Computed values

formula  case  functional  density of states N(E) averaged over approximately EF ± 0.4 eV [states/eV per atom]
C40 NbGe2  niobium-site tungsten (W_Nb), 1/9 substitution  OFR2  0.349